formula & symmetry & system & theory & remark & result \\
\hline
bare copper(111) & - & reaction RuO4 → RuO4* (between the inhibitors) at a full inhibitor layer of trichloro(propyl)silane (bound by Si(nPr)Cl3 → SiC3H7Cl2* + Cl*; 2.0 per nm²), 1.48 nm² periodic slab model & optB88-vdW//r²SCAN+rVV10 & not checked against measurements; the inhibitors move aside, over an unknown barrier; the top may be a constrained point on the way into the layer & apparent activation energy relative to the separated reactants -0.41 eV; activation barrier relative to the adsorbed state 0.27 eV \\
HfSiO4 & I41/amd & vacancy of O next to a vacancy of Si, charge -1, spin 1/2, about C1 symmetry, nucleus: Si with 4 O at 1.62 to 1.63 Å, 3.74 Å from the atom with the most spin & DD-PBE0 on HSE06 geometries & this charge is never the stable one & N↑ − N↓ in the atom's Voronoi cell 0.009 electrons \\
tetragonal (P42/nmc) HfO2 with Al on 3.12% of the cation sites, Gd on 3.12% of the cation sites and compensating vacancies on 1.56% of the O sites & - & stress-free, one quasi-random Hf30AlGdO63 cell & DFT-LDA & the same calculation in r2SCAN+rVV10 missed its lab check; the tetragonal cell is distorted, and is tetragonal only on average & energy relative to the polar o-phase (Pca2_1) 14.1 meV per formula unit \\
amorphous form of InGaZnO$_{4}$ & - & O atom (bonded to 1 In, 2 Ga and 1 Zn; 3.65 Å from the defect) at an O vacancy holding one H (charge -1; as H on metal; the missing O was bonded to 1 In, 1 Ga and 2 Zn; nearest metals Ga at 1.7 Å, Zn at 2.0 Å, Zn at 2.4 Å, In at 3.1 Å and Ga at 3.2 Å) & r2SCAN meta-GGA & not checked against measurements; a learned potential made the glass; it may ionize in a larger cell; metals trap two of the electrons, and in HSE06 such forms are almost never as stable as charge +1; without the cell's charged background, about 0.2 eV higher per unit of positive charge; with the core hole its sign may differ & O 1s binding energy shift in the initial-state approximation, relative to the O mean in the pristine film 0.34 eV; O 1s BE shift (initial state only, same atom, defective minus pristine) 0.02 eV \\
the aqueous cleavage of the Sn-O bond of Sn(OH)3-OZn(OH)(H2O)2 (a cluster model of an oxide of In, Ga, Zn or Sn, such as IGZO or ITO) by HF2⁻ & - & 3 further explicit waters, etchant at 1 mol/L, a path on which the metal first binds the new group & B3LYP-D4/C-PCM & this method missed its lab check; the metal has fewer neighbors than in many solids, so may react far more easily than its film; the metal may hold too few waters; ωB97M-V's barriers on metals are below measured ones; forms with a further bridge, which can be much lower, were left out & increase in Gibbs energy at 25 °C across the pair of points setting the barrier in ωB97M-V 62.3 kJ mol⁻¹ \\
one nitrogen atom per cell adsorbed on MnP-type PtSi(010) & - & slab cell with in-plane area A = 134 Å^2 & r2SCAN meta-GGA & not checked against measurements & fraction of reflected electrons with conserved in-plane wavevector 0.53; fraction of electrons reflected into a different band 0.41 \\
InGaZnO$_{4}$ (R3m) containing 3.1×10²¹ cm⁻³ of Nb_Zn defects (25% of Zn sites) & - & Ga and Zn ordered into separate layers, periodic impurities in the neutral charge state, lattice vectors from r2SCAN before doping, SOC off & HSE06 on r²SCAN geometries & not checked against measurements & rms electron–defect scattering matrix element of the dopant multiplied by supercell volume Ω, for q = 1.12 Å⁻¹ at 2.69 eV from the conduction band edge 22 eV Å³ \\
bare monoclinic-phase HfO$_{2}$ (001) substrate & - & C atom (bonded to 3 H and C) of intact adsorbed EtOH, surface coverage 0.95 nm⁻² & r²SCAN+rVV10 & the surface is metastable, as it has a lower form; at best metastable, as a reacted form is lower & bond length d(C-H) 1.09 Å; C-C bond distance 1.51 Å; perpendicular height above the outermost heavy atom of the adsorbate-free substrate 2.7 Å \\
bare Mo(110) & - & ordered monolayer of the carboxylic acid C7H6O2 (R-COOH → RCOO* + ½ H2, R = phenyl), 4.77 molecules per nm², 2 per cell & optB88-vdW on rev-vdW-DF2 geometries & not checked against measurements; a carboxylate has bent over, and binds through its carbon too & grafting energy per molecule from the vapour onto the ungrafted surface (favourable when negative) -2.72 eV \\
gas-phase protolysis MoOCl4 + (CH3)3CNH2 → MoO((CH3)3CNH)Cl3 + HCl & - & - & r²SCAN-D4//ωB97X-D3(BJ) & the same calculation in ωB97M-V missed its lab check on transition metals' reaction enthalpies & enthalpy change from reactants to products at 298 K -20.3 kJ mol⁻¹ \\
t-ZrO$_{2}$ (112) slab in vacuum (P42/nmc, 8 cation layers) & - & orientation given for a 3.6 × 3.6 × 5.2 Å bulk cell, each surface carrying 2 adsorbed H$_{2}$O per 37 Å² & PBEsol on r²SCAN+rVV10 geometries & not checked against measurements; it may have no barrier to the lower form; sensitive to the arrangement of H; only metastable & abs. face-to-face vacuum-level offset 0.00 eV \\
the aqueous conversion of [Ca(SO4)(H2O)5] (capped trigonal prismatic, singlet, ligand bound by 2 sulfuryl O) to [Ca(SO4)(H2O)7] (square antiprismatic, singlet, ligand bound by 1 sulfuryl O) & - & balanced by liquid water; ligand, in any protonation state: sulfate & ωB97M-V/SMD//B3LYP-D4 with 12 explicit outer waters and a learned potential's vibrations & not checked against measurements; unsure by about 10 kJ/mol & standard-state Gibbs free energy change (25 °C) 2.0 kJ mol⁻¹ \\
gas-phase reaction La(OMe)3 + H2O → La(OH)(OMe)2 + MeOH & - & - & ωB97M-V//PBE0-D3(BJ) & not checked against measurements; the saddle lies below the separated products; the reactants first form a complex; the barrier from the reactants' complex may be much higher & enthalpy of activation at 298 K (one step, relative to separated reactants) -63.3 kJ mol⁻¹; one-step Gibbs activation energy at 298 K and 1 bar with respect to the free reactants -18 kJ mol⁻¹; one-step Gibbs activation energy at 500 K and 1 bar with respect to the free reactants 14 kJ mol⁻¹; one-step Gibbs activation energy at 700 K and 1 bar with respect to the free reactants 46 kJ mol⁻¹ \\
HCl* dissociation to Cl* and H* on γ-TiAl(110) with Al termination & - & - & RPBE//rev-vdW-DF2 & not checked against measurements & reaction energy at infinite separation of the adsorbed species -1.41 eV \\
NH$_{2}$N(ads) → NHN(ads) + H(ads) on TiN(100) with mixed N/Ti termination & - & - & harmonic transition-state theory on rev-vdW-DF2 & this method missed its lab check on barriers & lg(k$_{fwd}$/s⁻¹) at 200 °C 4.0; lg(k$_{fwd}$/s⁻¹) at 300 °C 5.5; lg(k$_{fwd}$/s⁻¹) at 400 °C 6.6; log10 of the reverse reaction rate per site in s⁻¹ at unit coverages and 300 °C 6.2 \\
non-crystalline In–Ga–Zn oxide with [In]:[Ga]:[Zn] = 2:3:1 & - & Ga atom (bonded to 4 O; 3.94 Å from the defect) at interstitial H (charge +1; as a hydroxyl; nearest metals Ga at 2.4 Å, In at 2.4 Å, Zn at 2.5 Å, Ga at 2.6 Å and Ga at 2.9 Å) & r2SCAN meta-GGA & not checked against measurements; a learned potential made the glass; without the cell's charged background, about 0.2 eV higher per unit of positive charge; with the core hole its sign may differ & Ga 1s binding energy shift in the initial-state approximation, relative to the Ga mean in the pristine film -0.17 eV; Ga 1s BE shift (initial state only, same atom, defective minus pristine) 0.15 eV \\